When the reaction CCTBA → Co2(CO)5(C6H10)* + CO* (CCTBA = dicobalt hexacarbonyl tert-butylacetylene) at a full inhibitor layer of aniline (bound by aniline → C6H6N* + ½ H2; 1.9 per nm²) on clean (0001) facet of Ru (1.57 nm² slab cell, gas phase at 10 Pa) is calculated with transition-state theory on rev-vdW-DF2//r²SCAN+rVV10 (remark: not checked against measurements; from a constrained structure, not a true saddle; the top may be a constrained point on the way into the layer; with estimated vibrations), the Arrhenius activation energy of the reaction from the adsorbed state (250 °C) is 0.00 eV, the log10 of the rate constant of the reaction from the adsorbed state in s⁻¹ (250 °C) is 9.7 and the log10 of the reaction probability per collision (250 °C) is -1.1.
When the reaction O-[C5H10F3Si]* + HfCl4 → O-HfCl3* + [C5H10F3Si]Cl at a full inhibitor layer of (dimethylamino)dimethyl(3,3,3-trifluoropropyl)silane (bound by SiMe2(C2H4CF3)(NMe2) + H* → SiC5H10F3* + C2H7N; 2.1 per nm²), less one molecule per cell, on amorphous SiO2 with 4.1 OH per nm² (1.45 nm² cell) is calculated with ωB97M-V//r²SCAN+rVV10 (remark: not checked against measurements; one patch of a glass that a learned potential made; the slab has a lower form), the transition-state energy (relative to the separated reactants) is 0.18 eV, the activation barrier (from the adsorbed state) is 1.20 eV, the reaction energy (from the separated reactants to the adsorbed products) is -0.98 eV and the reaction energy (from the separated reactants to the separated products) is -0.11 eV.
When the reaction [C4H9S]* + Hf(MeCp)2Me2 → Me* + [C4H9S]Hf(MeCp)2Me (Hf(MeCp)2Me2 = dimethylbis(methylcyclopentadienyl)hafnium) at a full inhibitor layer of butanethiol (bound by BuSH → C4H9S* + ½ H2; 6.1 per nm²) on bare Cu(111) (1.48 nm² cell) is calculated with r²SCAN+rVV10 (remark: not checked against measurements; a structure isn't fully relaxed; a surface atom is drawn up, over an unknown barrier; an inhibitor lifts off the surface, over an unknown barrier; from a constrained structure, not a true saddle; its electronic state is in doubt), the transition-state energy (relative to the separated reactants) is 3.85 eV and the activation barrier (from the adsorbed state) is 4.31 eV.
When (cyclopentadienyl)tris(dimethylamido)hafnium adsorbed on a full inhibitor layer of trimethoxy(phenyl)silane (bound by SiPh(OMe)3 + H* → SiC8H11O2* + CH4O; 2.5 per nm²) on amorphous HfO2 with 6.7 OH per nm² (1.19 nm² cell, gas at 10 Pa) is calculated with transition-state theory on HSE06-D3(BJ)//r²SCAN+rVV10 (remark: not checked against measurements; one patch of a glass that a learned potential made; with estimated vibrations), the log10 of the equilibrium fractional coverage by the intact molecule, ignoring reactions (250 °C) is -8.0.
We ran ωB97M-V//r²SCAN+rVV10 on the reaction MoH2(C5H5)* + H2 → MoH3* + CpH on amorphous Al2O3 with 7.2 OH per nm², carrying the product of O-H* + MoCp2H2 → O-MoH2(C5H5)* + CpH (1.11 nm² of surface per supercell) (remark: not checked against measurements; a lower path may exist; a spin crossing wasn't calculated; one patch of a glass that a learned potential made; the slab has a lower form) and found that its activation barrier (from the adsorbed state) is 1.73 eV and its transition-state energy (relative to the separated reactants) is 1.61 eV.
We ran optB88-vdW//r²SCAN+rVV10 on the reaction Ru(tmm)(CO)3 → C7H5O3Ru* + H* (by C-H scission, on the surface's metal atoms; Ru(tmm)(CO)3 = tricarbonyl(trimethylenemethane)ruthenium) on Mo(110) surface covered by half a monolayer of oxygen on triply coordinated sites in a (2×1) pattern (1.12 nm² of surface per supercell) (remark: r2SCAN+rVV10 missed its lab check on barriers; the saddle may be that of another motion) and found that its transition-state energy (relative to the separated reactants) is 0.09 eV.
When the reaction HfCl4 → HfCl3* + Cl* at a full inhibitor layer of (dimethylamino)trimethylsilane (bound by SiMe3(NMe2) + H* → SiC3H9* + C2H7N; 2.8 per nm²) on native cobalt oxide, modelled as wurtzite CoO(0001) with 5.7 bridging OH/nm² (1.40 nm² slab cell, gas phase at 10 Pa) is calculated with transition-state theory on rev-vdW-DF2//r²SCAN+rVV10 (remark: not checked against measurements; a product has no bond to the surface, and might desorb; a surface atom is drawn up, over an unknown barrier; the product can fall back, so it assumes a further step that takes 1 s; this method nearly closes the oxide's gap; with estimated vibrations), the log10 of the net rate per site in s⁻¹, ignoring competing reactions (150 °C) is -17.8, the log10 of the net rate per site in s⁻¹, ignoring competing reactions (250 °C) is -14.6 and the log10 of the net rate per site in s⁻¹, ignoring competing reactions (350 °C) is -12.4.
We ran transition-state theory on rev-vdW-DF2//r²SCAN+rVV10 on the reaction C2H3O2* + H2 → AcOH + H* at a full inhibitor layer of acetic acid (bound by AcOH + OH* → C2H3O2* + H2O; 3.8 per nm²) on disordered RuO2 layer on Ru(0001), with 3.8 OH per nm² (a model of ruthenium's native oxide) (1.57 nm² slab cell, gas phase at 10 Pa) (remark: r2SCAN+rVV10 missed its lab check on layers' densities and losses; its electronic state is in doubt; one patch of a glass that a learned potential made; the loss may only thin the layer) and found that its log10 of the net rate per site in s⁻¹, ignoring competing reactions (150 °C) is -7.0, its log10 of the net rate per site in s⁻¹, ignoring competing reactions (250 °C) is -4.8, its log10 of the net rate per site in s⁻¹, ignoring competing reactions (350 °C) is -3.6 and its log10 of the net rate per site in s⁻¹, ignoring competing reactions (450 °C) is -2.7.
We ran rev-vdW-DF2//r²SCAN+rVV10 on the reaction [C4H9S]* + MoOCl4 → Cl* + [C4H9S]MoOCl3* at a full inhibitor layer of butanethiol (bound by BuSH → C4H9S* + ½ H2; 6.1 per nm²) on clean (110) facet of W (1.48 nm² of surface per supercell) (remark: not checked against measurements; from a constrained structure, not a true saddle; the top may be a constrained point on the way into the layer) and found that its transition-state energy (relative to the separated reactants) is 1.63 eV.
We ran transition-state theory on optB88-vdW//r²SCAN+rVV10 on (cyclopentadienyl)tris(dimethylamido)zirconium adsorbed on a full inhibitor layer of butanethiol (bound by BuSH → C4H9S* + ½ H2; 5.6 per nm²), less one molecule per cell, on bare TiN(100) surface (1.78 nm² of surface per supercell) (remark: not checked against measurements; its electronic state is in doubt; the reference layer relaxed to a lower form; with estimated vibrations) and found that its log10 of the rate constant of molecular desorption in s⁻¹ (150 °C) is 10.3, its log10 of the rate constant of molecular desorption in s⁻¹ (250 °C) is 12.0 and its log10 of the rate constant of molecular desorption in s⁻¹ (350 °C) is 13.1.
When bis(ethylcyclopentadienyl)ruthenium adsorbed on F/NH-terminated amorphous Si3N4 (4.3 F nm⁻², 4.3 NH nm⁻²) (1.16 nm² of surface per supercell) is calculated with r²SCAN+rVV10 (remark: crowded by its periodic images; one patch of a glass that a learned potential made; the slab has a lower form), the change in the cell's dipole moment on adsorption (positive if its positive end points outward) is 0.15 e Å, the zero-point correction to the adsorption energy is 0.01 eV and the harmonic entropy of adsorption (250 °C, 1 bar) is -180 J/(mol K).
When the reaction [C4H9S]* + HfCl4 → Cl* + [C4H9S]HfCl3 at a full inhibitor layer of butanethiol (bound by BuSH + NH2* → C4H9S* + NH3; 3.4 per nm²) on Si(100)-(2×1) with one Si–NH2 and one Si–H per dimer and all Si–NH2 sites along the same edge of the row (1.18 nm² slab cell, gas phase at 10 Pa) is calculated with transition-state theory on HSE06-D3(BJ)//r²SCAN+rVV10 (remark: not checked against measurements; the separated products may be too high; with estimated vibrations), the Arrhenius activation energy of desorption of the gaseous product (250 °C) is 1.07 eV and the log10 of the rate constant of desorption of the gaseous product in s⁻¹ (250 °C) is 9.1.